- Mo (110), bare, reaction MoF6 → MoF5* + F* at a full inhibitor layer of acetic acid (bound by AcOH → C2H3O* + O* + ½ H2; 3.9 per nm²), 1.54 nm² cell: r2SCAN+rVV10 (remark: not checked against measurements; from a constrained structure, not a true saddle) ΔE‡ relative to the separated reactants -1.52 eV, TS energy on the inhibited surface relative to that on the uninhibited surface, each at its best site 1.87 eV
- Cu (111), bare, reaction [C4H9S]* + Ru(C6H6)(chd) → [C4H9S]Ru(C6H6)* + chd (Ru(C6H6)(chd) = (benzene)(1,3-cyclohexadiene)ruthenium) at a full inhibitor layer of butanethiol (bound by BuSH → C4H9S* + ½ H2; 6.1 per nm²), less one molecule per cell,, 1.48 nm² cell, gas at 10 Pa: transition-state theory on r2SCAN+rVV10 (remark: not checked against measurements; from a constrained structure, not a true saddle; its electronic state is in doubt; the final products' energy is unknown; with estimated vibrations) log10 of the net turnover frequency in s⁻¹ at 150 °C, neglecting competing reactions -43.8, log10 of the net turnover frequency in s⁻¹ at 250 °C, neglecting competing reactions -35.6, log10 of the net turnover frequency in s⁻¹ at 350 °C, neglecting competing reactions -29.9